Simulation summary

When heavily tungsten-doped In₂O₃ (Ia-3) with 6.25% indium-site substitution (1.9×10²¹ cm⁻³) (neutral dopants periodically arranged on sites of symmetry 2 with 6-fold oxygen coordination, undoped lattice constants from r2SCAN, SOC omitted) is calculated with LAK on r2SCAN geometries (remark: not checked against measurements; another form is close in energy, and other methods may prefer it), the E_F − E_C (rigid-band approximation, undoped host at the same electron concentration) is 1.654 eV and the DOS(E_F) of the pristine host under equivalent rigid-band electron doping is 2.4e+21 per eV per cm³. We ran HSE06-D3(BJ)//r2SCAN+rVV10 on a neutral In atom on Si's site in Cl-terminated Si(001)-(2×1) (2.36 nm² surface cell) (remark: r2SCAN+rVV10 missed its lab check) and found that its layer-9-to-layer-6 segregation energy, negative values favour segregation is -0.03 eV and its segregation energy from the ninth atomic layer to the top atomic layer, with that site's Cl gone to the gas as ½ Cl2 (negative if favourable) is 0.93 eV. We ran HSE06-D3//r2SCAN+rVV10 on clean p(2×2) Si(100) with tilted (buckled) surface dimers and adsorbed Br₂ (coverage 0.85 per nm², reacted: split into 2 × Br (on Si), 1 Br-Br bond opened) (remark: the same calculation in r2SCAN+rVV10 missed its lab check) and found that its ΔE_ads, reactive, from the gas phase (exothermic < 0) is -4.96 eV. We ran r2SCAN+rVV10 on the reaction N-H* + Mo(NtBu)2(NMe2)2 → N-Mo(NtBu)2(NMe2)* + HNMe2 (Mo(NtBu)2(NMe2)2 = bis(tert-butylimido)bis(dimethylamido)molybdenum) at a full inhibitor layer of acetic acid (bound by AcOH + NH2* → C2H3O2* + NH3; 4.3 per nm²), less one molecule per cell, on a-Si₃N₄ with an areal density of 4.3 per nm² for NH₂ and 4.3 per nm² for NH (1.16 nm² supercell) (remark: not checked against measurements; its edge-sharing tetrahedra may be unusually reactive; one patch of a glass that a learned potential made; the separated products may be too high; the slab has a lower form) and found that its overall energy change of reaction from isolated reactants to isolated products is -0.39 eV. When thermal ALD of Ir on Ir(111) using Ir(Me-amd)(CO)₂ and N₂H₄ (doses: 10 Pa for 2 s then 100 Pa for 10 s, with 5 s purges, Me-amd: N,N'-dimethylacetamidinate) is calculated with a mean-field microkinetic model on r2SCAN+rVV10//rev-vdW-DF2 (worse than guessing on published processes) (remark: this model missed its lab check; the model has no sink for the precursor's carbon, so any that stays limits growth; near this end, growth that counts as self-limited may still rise with the dose), the lower limit of the ALD temperature window (scanned from 50 to 400 °C) is 275 °C. When Ru(C₂H₅)* dissociation to Ru(CH₃CH)* + H* at the (10-15) surface of ruthenium is calculated with harmonic transition-state theory on RPBE//rev-vdW-DF2, the log10(k_f/s⁻¹) at 200 °C is 10.1, the log10(k_f/s⁻¹) at 300 °C is 10.6, the log10(k_f/s⁻¹) at 400 °C is 11.0 and the log10 of the reverse rate coefficient in s⁻¹ per surface site at 300 °C, for unit coverages of the reacting species is 6.7. We ran RPBE ΔSCF on r2SCAN+rVV10 geometries on an O atom (bonded to C, and to Ti of the surface) of intact adsorbed benzaldehyde on pristine TiN (100) facet (adsorption density 0.86 nm⁻²) (remark: not checked against measurements) and found that its core-level O 1s binding-energy shift (relative to O bonded to C in gaseous benzaldehyde, after adding the adsorbate-free surface's work function) is -3.70 eV. When a (100) slab in vacuum with 2 cation layers cleaved from bulk θ-Al₂O₃ (space group C2/m) (bare slab, Miller indices for a 11.8 × 2.9 × 5.6 Å cell) is calculated with LDA on r2SCAN+rVV10 geometries (remark: not checked against measurements), the surface energy γ (mean of both faces) is 0.87 J/m2, the energy relative to the bulk α (corundum, R-3c) phase is 569.9 meV per cation, the energy of the crystal that it was cut from relative to the bulk α (corundum, R-3c) phase is 127.8 meV per cation and the unsigned vacuum potential jump ΔV_vac between opposite faces is 0.01 eV. We ran B2GP-PLYP-D3(BJ)//ωB97X-D3(BJ) on the gas-phase dissociative ionization e⁻ + HfCp2Cl → HfCpCl + Cp⁺ + 2 e⁻ (remark: not checked against measurements; a ground state's spin is unsure) and found that its E_th (thermochemical, 0 K) is 12.94 eV. When the reaction Hf* + 4 F* + 3 Ga(NMe2)3(g) → Hf vacancy + HfF(NMe2)3(g) + 3 GaF(NMe2)2(g) at a top Hf atom (originally bonded to 5 F and 1 O) on a-HfO₂ surface, F surface density 6.7 nm⁻² (1.19 nm² surface cell) is calculated with r2SCAN+rVV10 (remark: this method missed its lab check on which materials etch; one patch of a glass that a learned potential made; the surface is metastable, as it has a lower form), the overall reaction energy per atom removed is 5.56 eV. We ran scalar-relativistic MP2 on the Se + Nb system (two neutral atoms in free space) (lowest electronic state found, relative to the separated-atom limit) (remark: not checked against measurements; less sure, as one determinant describes the pair poorly) and found that its two-body interaction energy at 1.2 Å separation is 71.40 eV. When interstitial H near the interface of HfO2 on Si(001) (0.3 Å into the Si from interface 1, the upper (001) face of Si against HfO2, bonded to 1 O at charge +1, bonded to 2 Hf at charge -1, Fermi level at the VBM of Si, against H2 molecules) is calculated with DFT-r2SCAN (remark: one site in one model; a lower state of another sort isn't counted; not checked against measurements), the formation energy (q = 0) is 1.80 eV. We ran LDA on r2SCAN geometries on slip by 1/6[11-2] on (111) in InP [F-43m] (in the glide set, with 10×10²⁰ free holes per cm³) (remark: not checked against measurements) and found that its unstable stacking-fault energy, relaxed only along the normal is 992 mJ/m² and its generalized stacking fault energy (GSFE) at the end of the slip path, relaxed only normal to the fault plane is 21.4 mJ/m². We ran DD-PBE0 on F_O in amorphous In-Ga-Zn-O (In:Ga:Zn = 3:1:1) (O site, first-shell In at 2.12, 2.24, 2.34 and 2.37 Å in the undefected cell) (remark: a learned potential made the glass; not checked against measurements; one site in one model; the ion has left its site, so it's more like an interstitial near a neutral vacancy; a lower form of another sort isn't counted) and found that its (+/−) charge transition level below the CBM is -0.72 eV. We ran r2SCAN+rVV10 on perovskite-type SrTiO₃ co-doped on the Ti sublattice with 1 Al and 1 Ta per 8 formula units (cell relaxed to zero stress, most favorable configuration found, in space group Pm, pseudocubic coordinate system with a ≤ b ≤ c) (remark: this method missed its lab check; the cell is polar, so this may be a frozen ferroelectric's response; omits the quantum motion that keeps real SrTiO3 non-polar) and found that its soft TO mode frequency for E ∥ a is 104 cm^-1, its soft-mode frequency along the b axis is 103 cm^-1, its soft-mode frequency along the c axis is 76 cm^-1, its relative weight of the soft mode in the phonon part of the permittivity (E ∥ a) is 0.15, its soft-mode fraction of the ionic dielectric tensor component ε_ion,bb is 0.19 and its soft-mode fraction of the ionic dielectric constant along c is 0.93. We ran HSE06 (relaxed in HSE06) on V_O in amorphous In-Ga-O (In:Ga = 3:1 at. ratio) (180-atom cell, configuration 1, Fermi energy at the conduction band edge, ½O₂ reference) (remark: a learned potential made the glass; not checked against measurements; corrected for the glass's own relaxation) and found that its min. E_f over sites (charge state 0) is 2.27 eV. We ran rev-vdW-DF2 on PH₂* dissociation to PH* + H* at the (110) surface of molybdenum (remark: this method missed its lab check) and found that its forward barrier E_a,fwd, referenced to the adsorbed reactant is 0.01 eV. When MgCp2 adsorbed on fluorinated β-Ga2O3(010), with 2.9 terminal F and 8.7 bridging F per nm² (coverage 0.73 × 10¹⁴ cm⁻², molecular state) is calculated with r2SCAN+rVV10 (remark: partly dissociated, with a bond stretched by over 18%; the surface is metastable, as it has a lower form; a bond of the surface opens), the Bader net charge on the adsorbed molecule or its fragments is 1.02 e and the vacuum level shift upon adsorption is -1.17 eV. When an In atom (bonded to 5 O at 2.07 to 2.20 Å) in amorphous indium gallium zinc oxide with an atomic ratio of In:Ga:Zn = 5:1:6 (defect-free quenched configuration #2) is calculated with HSE06 on r2SCAN geometries (remark: such values missed their lab check, which had only other elements; a learned potential made the glass), the quadrupole coupling constant C_Q of ¹¹⁵In is 221 MHz. When the gas-phase reaction Ru(cymene)(chd) → Ru(cymene) + chd (chd: 1,3-cyclohexadiene, cymene: p-cymene) is calculated with ωB97M(2)//PBE0-D3(BJ) (remark: not checked against measurements; far from the other functionals), the ΔH_r(T = 298 K) is 409.6 kJ/mol. When perovskite SrTiO3 with 1 La for Sr and 1 N for O in 8 formula units (lowest arrangement found, stress-free, space group P1, pseudocubic axes a ≤ b ≤ c, single domain at 0 K and fixed strain) is calculated with DFT-PBEsol (remark: the same calculation in r2SCAN+rVV10 missed its lab check; a very soft mode makes the permittivity uncertain along one axis; functionals disagree on whether it's polar; the cell is polar, so this may be a frozen ferroelectric's response; omits the quantum motion that keeps real SrTiO3 non-polar), the minimum eigenvalue of the total (electronic + ionic) dielectric tensor is 205, the intermediate principal static dielectric constant is 270 and the highest principal value of the static permittivity tensor is 402. When an O atom (of a hydroxyl; neighbours Zn at 2.05 Å (which has 4 O), Zn at 2.09 Å (5 O), In at 2.28 Å (6 O); H at 0.971 Å; 0.97 Å from the defect) at interstitial H (charge +1; as a hydroxyl; nearest metals Zn at 2.3 Å, Zn at 2.3 Å, Zn at 2.5 Å, In at 2.6 Å and Ga at 2.9 Å) in InGaZnO₄ in the amorphous state is calculated with DFT-r2SCAN (remark: not checked against measurements; a learned potential made the glass; without the cell's charged background, about 0.2 eV higher per unit of positive charge; with the core hole its sign may differ), the ΔE_B(O 1s, initial state) with respect to the pristine-film O average is 1.31 eV and the ΔE_B(O 1s, initial state) with respect to the same site in the defect-free cell is 1.88 eV. When an O atom (bonded to 1 In and 3 Zn; 3.45 Å from the defect) at interstitial H (charge -1; as a hydroxyl; nearest metals Zn at 2.5 Å, Zn at 2.5 Å, Zn at 2.5 Å, Zn at 2.6 Å and Zn at 3.1 Å) in amorphous indium gallium zinc oxide with an atomic ratio of In:Ga:Zn = 1:1:4 is calculated with LAK on r2SCAN geometries (remark: such values missed their lab check; a learned potential made the glass; metals trap two of the electrons, and in HSE06 such forms are almost never as stable as charge +1), the electric quadrupole coupling constant C_Q of the O-17 nucleus is 2.45 MHz. We ran rev-vdW-DF2 on adsorbed CH₃CCH on Si-terminated Mo₅Si₃(110) and found that its nearest-neighbour C_ads–Si_surf distance is 1.85 Å, its nearest-neighbour C_ads–Mo_surf distance is 2.44 Å, its length of the C–H bond in the adsorbed state is 1.10 Å and its maximum C-C bond length within the adsorbate is 1.50 Å. We ran rev-vdW-DF2 on MoO₂I* → MoOI* + O* on the Si-terminated Mo₃Si(110) surface (remark: this method missed its lab check) and found that its forward barrier E_a,fwd, referenced to the adsorbed reactant is 0.81 eV. When a surface Al atom (bonded to 3 N and F; 1.8 Å below the adsorbate-free surface's top heavy atom; Al-N 1.86 to 1.92 Å, Al-F 1.92 Å; one of 2 alike) beside reacted HCl (split into Cl (on Al) and H (on F)) on partially F-terminated AlN(0001) (three F to every four top Al atoms) (adsorption density 1.00 nm⁻²) is calculated with PBEsol ΔSCF on r2SCAN+rVV10 geometries (remark: its lab check passed, but had no case like this; the slab has an unscreened polarization field; the slab's own field lowers the top's lines by roughly 0.55 eV against the substrate's; other products may be lower), the E_B(Al 2p3/2) − E_B(substrate Al 2p3/2) is 0.86 eV. We ran transition-state theory with Eckart tunneling on PW6B95-D3(BJ)//ωB97X-D3(BJ) on the Ni(CH₃N(CH₃)CH₂CH(CH₂)O)(dmap) + H₂ product channel of the gas-phase Ni(dmap)2 + H reaction (dmap: 1-dimethylamino-2-propoxide) (remark: not checked against measurements; spin-contaminated) and found that its log10 rate constant (cm3 molecule-1 s-1, 100 °C, high-P limit) is -14.6, its log10 rate constant (cm3 molecule-1 s-1, 200 °C, high-P limit) is -13.8, its log10 rate constant (cm3 molecule-1 s-1, 300 °C, high-P limit) is -13.2 and its log10 rate constant (cm3 molecule-1 s-1, 400 °C, high-P limit) is -12.7. We ran B3LYP-D4/C-PCM on the fourth intermediate in the aqueous cleavage of the Si-N bond of Si(OSiH3)(NH2)2-NHSiH3 (a cluster model of silicon oxynitride) by HF with H3O⁺ (3 further explicit waters, etchant at 1 mol/L, its parts already together, associative path; at this point: adduct) and found that its internuclear distance of the scissile Si–N bond to the leaving group is 1.812 Å, its new-bond length d(Si–F) is 1.710 Å and its angle θ between the newly formed bond and the bond to the leaving group (LG) is 92 degrees. We ran CCSD(T)//ωB97X-D3(BJ) on F atom loss on electron ionization of gaseous TiH₂F leaving a rearranged TiH₂⁺ cation and 2 free electrons (remark: not checked against measurements) and found that its E_th (thermochemical, 0 K) is 13.60 eV. We ran HSE06+rVV10 on r2SCAN+rVV10 geometries on one Ca atom on free-standing monolayer h-BN with a 21.8° tilt boundary of pentagons and heptagons, with N-N bonds (remark: the same calculation in r2SCAN+rVV10 missed its lab check) and found that its maximum binding energy over all sites, relative to the free atom (positive = bound) is 1.75 eV, its transition-state energy for penetration relative to the free atom is 2.49 eV, its energy at the most stable site relative to an adatom on the pristine sheet is -1.53 eV and its energy relative to an adatom on the pristine sheet at the transition state for passing through is 2.71 eV. We ran DFT-r2SCAN on an extra Ni atom in hydrogenated amorphous silicon nitride (SiN:H) with 20% H (charge +1, mean over cells) (remark: the glass is a bond-switching model) and found that its Bader charge of nickel (Ni) at the beginning of the diffusion hop is 0.63 e, its net spin moment at the initial site of the migration path is 1 μB, its nearest-neighbour distance of Ni in the initial state of migration is 1.78 Å and its host strain energy at the start of the migration path is 0.79 eV. We ran DFT-r2SCAN on an O vacancy capturing one H in amorphous In-Zn-O (In:Zn = 1:3) (site-averaged) (remark: a learned potential made the glass; not checked against measurements) and found that its ΔE per H for filling the vacancy from H₂(g), q = 0 (empty) → +1 (filled), E_F = E_CBM (negative = favorable) is -0.85 eV and its ΔE per H for filling the vacancy from H₂(g), q = +2 (empty) → +1 (filled), E_F = E_CBM (negative = favorable) is -0.14 eV.